Calculated properties

compound & space group & case & method & remark & maximum zone-center phonon frequency (no LO-TO splitting) [cm-1] \\
\hline
rhombohedral Ag₂TlBiCl₆ & No. 146 & biaxially strained by +3% in the (0001) plane, cell otherwise fixed & GGA-PBEsol & without LO-TO splitting & 246 \\
monoclinic ordered AgInSe₀.₅S₁.₅ & No. 5 & (001) plane strained biaxially by +0.5% & SevenNet-l3i5 (machine-learned potential) & without LO-TO splitting & 287 \\
tetragonal ordered Zr₂.₅Ti₀.₅Sn & No. 139 & +1.5% [001]/[110] shear strain & HSE06 hybrid DFT & without LO-TO splitting & 199 \\
rhombohedral GaAl₂B₂Sb₅ & No. 160 & [0001] axis strained uniaxially by -1% & GGA-PBEsol & without LO-TO splitting & 573 \\
tetragonal CsNaCdS₂ & No. 119 & - & PET-OMat-S (machine-learned potential) & without LO-TO splitting & 273 \\
cubic ordered TaW₀.₅Mo₀.₅ & No. 225 & - & HSE06 hybrid DFT & without LO-TO splitting & 226 \\
BaMnRhP2 & I-4m2 & - & HSE06 hybrid DFT & without LO-TO splitting & 412 \\
LaCd3Al2 & P6/mmm & - & GAM & without LO-TO splitting & 314 \\
rhombohedral BaPdZn₂ & No. 160 & - & HSE06 hybrid DFT & without LO-TO splitting & 185 \\
rhombohedral ordered Ge₀.₆₂₅Sn₀.₃₇₅ & No. 160 & - & GFN1-xTB (tight binding) & without LO-TO splitting & 272 \\
LaCuS2 & Pmma & - & vdW-DF2 & without LO-TO splitting & 359 \\
ilmenite-type ZnSiO3 & R-3 & at 10 GPa & r2SCAN meta-GGA & without LO-TO splitting & 830 \\
hP12-WB2 & P63/mmc & - & GGA-PBEsol & without LO-TO splitting & 918 \\
tetragonal K₄H₃F & No. 139 & P = 1.5 GPa & r2SCAN+D3(BJ) & without LO-TO splitting & 722 \\
monoclinic CsSnH₂Br & No. 8 & - & GGA-PBEsol & without LO-TO splitting & 1503 \\
In3Al2P3Sb2 & R3m & +0.75% shear strain between [11-20] and [0001] & GGA-PBEsol & without LO-TO splitting & 421 \\
tetragonal aluminum niobate & No. 109 & +1.5% [001]/[100] shear strain & HSE12s & without LO-TO splitting & 904 \\
hexagonal dimanganese nitride & No. 194 & biaxially strained by +3.6% in the (0001) plane, cell otherwise fixed & GGA-PBEsol & without LO-TO splitting & 520 \\
hexagonal MgTi₄AlC₂ & No. 187 & - & GGA-PBEsol & without LO-TO splitting & 656 \\
orthorhombic B₃AlP₃As & No. 38 & P = 1.5 GPa & DFT-LDA & without LO-TO splitting & 713 \\
monoclinic antimony sulfoiodide & No. 12 & - & DFT-LDA & without LO-TO splitting & 301 \\
tetragonal LaPtGe₂Al & No. 107 & - & r2SCAN meta-GGA & without LO-TO splitting & 346 \\
rhombohedral ordered Mg₀.₅Cd₀.₅O & No. 160 & (0001) plane strained biaxially by +2.4% & r2SCAN meta-GGA & without LO-TO splitting & 557 \\
rhombohedral CsLi₂As & No. 166 & - & MACE-MPA-0 (machine-learned potential) & without LO-TO splitting & 414 \\